Computed values

compound  system  functional  remark  result
amorphous HfO2 with 6.7 F atoms/nm²  surface Hf atom (bonded to 4 O and 2 F; 3.4 Å below the surface's top heavy atom)  HSE06 ΔSCF on r²SCAN+rVV10 geometries  its lab check passed, but had no case like this; one small patch, and a learned potential made the glass; the surface is metastable, as it has a lower form; its calibration, in a metal, may not carry over; less sure for a transition metal in a compound  core-level Hf 4f7/2 binding energy (from the vacuum level, calibrated to one measured line) 22.81 eV
α-cristobalite SiO2(101) with 4.9 Q³ silanols/nm²  Hf atom (in C12H15HfO; bonded to O and 10 C, and to O of the surface) of the adsorbed product of the step O-Hf(MeCp)2(OMe)* + H2O + H2O → O-Hf(MeCp)2(OH)* + MeOH + H2O (earlier: Hf(MeCp)2Me(OMe) binds at O-H and loses Me as CH4), θ = 0.61 nm⁻²  PBEsol ΔSCF on r²SCAN+rVV10 geometries  its lab check passed, but had no case like this; its calibration, in a metal, may not carry over; the product may have lower forms; less sure for a transition metal in a compound  core-level Hf 4f7/2 binding energy (from the vacuum level of the adsorbate-free surface, calibrated to one measured line) 21.67 eV